r2SCAN gives Ni₃CoNb₂ (space group P6₃/mmc) a unscreened plasma energy of free electrons of 2.92 eV, a lowest plasmon of 17.10 eV, a plasmonic quality −ε1/ε2 at 633 nm of 0.33, a sunlight absorbed by an opaque piece of 33 %, a daylight through a 10 nm film of 16 % and a width of hyperbolic range of 0.00 eV.
r2SCAN gives Sn₂AuAg₂ (space group P-1) a unscreened plasma energy of free electrons of 6.36 eV, a least unscreened plasma energy over polarisations of 5.43 eV, a lowest plasmon of 10.60 eV, a plasmonic quality −ε1/ε2 at 633 nm of 0.81, a sunlight absorbed by an opaque piece of 27 % and a daylight through a 10 nm film of 24 %.
r2SCAN gives AuAg₂Y₃ (space group P4/mmm) a unscreened plasma energy of free electrons of 4.97 eV, a least unscreened plasma energy over polarisations of 4.73 eV, a lowest plasmon of 11.60 eV, a plasmonic quality −ε1/ε2 at 633 nm of 0.68, a sunlight absorbed by an opaque piece of 38 % and a daylight through a 10 nm film of 55 %.
r2SCAN predicts that Ga₂Sr (space group Imma) has a unscreened plasma energy of free electrons of 2.68 eV, a least unscreened plasma energy over polarisations of 2.29 eV, a lowest plasmon of 12.42 eV, a sunlight absorbed by an opaque piece of 43 %, a daylight through a 10 nm film of 13 % and a width of hyperbolic range of 0.00 eV.